According to r²SCAN, CrTe in Fm3̄m has a K0 of 65 GPa. In experiments on CrTe (P63/mmc), the bulk modulus is 45.2 GPa. According to r²SCAN, CaSeO3 in R3c has a K0 of 72 GPa. According to r²SCAN, Au₅Mn in P3̄m1 has a K0 of 135 GPa. According to r²SCAN+U, CuO₂ in C2/c has a K0 of 125 GPa.